interstitial O near the interface of Al2O3 on As-terminated In0.5Ga0.5As(001), 3.1 Å into the In0.5Ga0.5As from interface 1, the upper As-terminated (001) face of In0.5Ga0.5As against Al2O3, bonded to 1 As + 1 Ga at charge 0, bonded to 1 Al + 1 Ga at charge -2
functional: DFT-HSE06
remark: one site in one model; a metastable level; not converged with the cell's size; its depth differs with its charge; this method missed its lab check; includes rebonding
vertical charge transition level above the In0.5Ga0.5As VBM (charge -1 → -2): 1.09 eV
reorganization energy in the final charge state, q = -1 → -2: 0.62 eV
1D configuration coordinate offset ΔQ, charge states -1/-2: 13.4 amu^½ Å